First-principles data

Crystal	Space group	System	Method	Remark	Result
cubic PbTe(110) slab	Fm-3m, no. 225	4.5 Å slab	RPBE	doubtful: it includes the strain energy of another functional's geometry	surface energy γ 0.11 J m-2
trigonal TiNbC	P3m1, no. 156	-	r²SCAN	-	mean atomic volume 13.5 A^3/atom